Computed values

GGA-PBEsol gives trigonal ordered Hg0.5Cd0.5Se (space group P3m1) ([1-100]–[0001] shear strain: +4.5%) a mean distance to the nearest neighbour of 2.646 Å, a shortest distance from Cd to its first shell of neighbours of 2.639 Å and a longest distance from Cd to its first shell of neighbours of 2.653 Å. r²SCAN gives rhombohedral CoPtSi4 (space group R-3m) a density of 7.162 g/cm³, a mean distance to the nearest neighbour of 2.322 Å, a lattice constant a of 3.879 Å, a lattice constant c of 39.11 Å and a mean distance from the Pt site to its 8 nearest neighbours of 2.476 Å. GGA-PBEsol gives trigonal NiCuSn2 (space group P-3m1) a density of 8.559 g/cm³, a mean distance to the nearest neighbour of 2.556 Å, a lattice constant a of 3.999 Å, a lattice constant c of 5.038 Å and a mean distance from the Ni site to its 8 nearest neighbours of 2.575 Å. r²SCAN gives rhombohedral Au2Cl3 (space group R-3c) a density of states within about 0.2 eV of the Fermi level of 0.846 states/eV per atom. GGA-PBE gives MgZn5O6 (space group R3) a lattice constant a of 5.694 Å, a lattice constant c of 15.86 Å, a density of 5.005 g/cm³, a mean distance to the nearest neighbour of 1.996 Å, a shortest distance from O to its first shell of neighbours of 1.984 Å and a longest distance from O to its first shell of neighbours of 2.021 Å. vdW-DF predicts that Ga2NI (space group P-6m2) has a volume of 24.8 Å³/atom. GGA-PBE predicts that monoclinic TiSiP2O (space group Cc) (remark: doubtful: it includes the strain energy of another functional's geometry) has a formation energy of -0.94 eV/atom. GGA-PBEsol predicts that orthorhombic Al8AsPSb6 (space group Amm2) ([001]–[100] shear strain: +5.4%) has an electron effective mass of 0.17 m_e. r²SCAN predicts that VNbCN (space group Pmm2) has a density of 6.098 g/cm³, a mean distance to the nearest neighbour of 1.996 Å, a lattice constant a of 3.527 Å, a lattice constant b of 4.270 Å, a lattice constant c of 6.142 Å and a mean distance from the V site to its 4 nearest neighbours of 2.029 Å. GGA-PBE gives In4GaP2As3 (space group Imm2) (+3% biaxial strain in the (100) plane) a longest distance from In to its first shell of neighbours of 2.715 Å and a strain normal to the (100) plane of -1.638 %. PET-MAD-S 1.6 (machine-learned potential) predicts that Al8P3As5 (space group Cm) (Cm order with 33% unlike pairs) has a formation energy of -0.66 eV/atom. HSE gives orthorhombic TiGeO4 (space group Cmmm) a theoretical band gap of 2.70 eV. vdW-DF-C09 gives monoclinic HfPtS4 (space group P2/m) (biaxially strained by +2% in the (100) plane) a lowest optical phonon at the zone centre (negative if imaginary) of -79.42 cm⁻¹. WC gives FeRh2Pd (space group P4mm) a density of states within about 0.2 eV of the Fermi level of 1.437 states/eV per atom, a mean Fermi velocity of 2.732 10⁵ m/s, a spin polarisation near the Fermi level of -5.03 % and a largest spin moment on one atom of 2.809 μB. PET-OMat-S (machine-learned potential) gives Zn4SnSiO8 (space group I-4) (-1.5% biaxial strain in the (110) plane, other dimensions held) an energy relative to the unstrained cell of 4.722 meV/atom and a mean in-plane stress, positive in tension of -3.936 GPa. GGA-PBE gives a freestanding sheet of InTe a mean in-plane Young's modulus of the sheet of 40.69 N/m. LDA gives TiAl3-type TaGa3 a lowest optical phonon at the zone centre (negative if imaginary) of 87.87 cm⁻¹. LDA predicts that tetragonal PbGeC2 (space group P-4m2) has an electron effective mass of 0.10 m_e. HSE06@PBE predicts that a freestanding sheet of ordered TlCl0.5I0.5 (remark: doubtful) has an ionization potential of 5.48 eV. GW (G0W0 from PBE) predicts that trigonal ordered GaSe0.75S0.25 (space group P3m1) has a theoretical smallest direct gap of 1.927 eV. HSE03 gives a freestanding sheet of ordered W0.5Mo0.5O3 a theoretical smallest direct gap of 1.716 eV. rev-vdW-DF2 gives a freestanding sheet of GaS (using the GaSe cell parameters) an ionization potential of 6.04 eV. PET-OMat-S (machine-learned potential) gives hexagonal TaP (space group P-6m2) (biaxially strained by +1.2% in the (0001) plane) a volume of 16.2 Å³/atom. MACE-MPA-0 (machine-learned potential) predicts that cubic Ta4C (space group Pm-3m) has a lowest optical phonon at the zone centre (negative if imaginary) of 74.22 cm⁻¹. LDA predicts that Ga5Al3Sb3As5 (space group P3m1) has a volume of 24.4 Å³/atom. PET-OMat-S (machine-learned potential) predicts that orthorhombic ordered FeAs0.5Sb0.5 (space group Amm2) has a volume of 15.8 Å³/atom. GGA-PBEsol predicts that monoclinic ordered Ba0.25Ca0.75O (space group C2/m) (remark: doubtful) has an electron effective mass of 0.53 m_e. vdW-DF-C09 predicts that hexagonal ordered W0.5Mo0.5O2 (space group P-6m2) has a volume of 11.3 Å³/atom. rev-vdW-DF2 predicts that orthorhombic RbNb2O5 (space group Cmmm) (biaxially strained by -2.25% in the (001) plane) has a volume of 12.4 Å³/atom. MACE-MPA-0+D3(BJ) (machine-learned potential) gives tetragonal Ba2ZrSnO6 (space group P4/mmm) (+3.6% (110) biaxial strain, out-of-plane dimension fixed) an energy relative to the unstrained cell of 36.99 meV/atom and a mean in-plane stress, positive in tension of 10.07 GPa. PBE+D4 predicts that rhombohedral ordered CsBa1.5Sr1.5 (space group R3m) (uniaxial ε_[0001] = +2%, ε⊥ = 0) has a density of states within about 0.2 eV of the Fermi level of 1.639 states/eV per atom. GGA-PBE gives tetragonal Sc2O2S (space group I4/mmm) a density of 3.597 g/cm³, a mean distance to the nearest neighbour of 2.266 Å, a lattice constant a of 3.569 Å, a lattice constant c of 11.16 Å and a mean distance from the S site to its 22 nearest neighbours of 3.319 Å.